First-principles data

clean Ru(0001), TiCl4 adsorbed on a full inhibitor layer of acetylacetone (enol) (bound by Hacac → C5H7O2* + ½ H2; 2.5 per nm²), less one molecule per cell,, 1.57 nm² of surface per supercell by r2SCAN+rVV10 -> shortest adsorbate–surface Cl–Ru distance (Cl of the adsorbate, Ru of the surface) 2.42 Å, smallest separation between an Ti atom of the molecule and an O atom of an inhibitor 2.00 Å, h(Ti) of the precursor above the uppermost heavy atom of the unperturbed layer 1.1 Å, Bader net charge of the adsorbate -0.31 e